Computed values

strontium pyroantimonate weberite
functional: DFT-r2SCAN
rigidity modulus: 89 GPa
elastic modulus: 222 GPa

tetragonal HoSc<sub>4</sub>Mg<sub>5</sub> (space group No. 123)
functional: DFT-r2SCAN
formation energy per atom: 0.0 eV/atom